Calculated properties

DFT (r2SCAN) gives a neutral germanium vacancy defect (Vac_Ge) in Ti₂GeSi [P2₁/m] (Ge-rich chemical potentials) a defect formation enthalpy ΔH_f of 2.2 eV.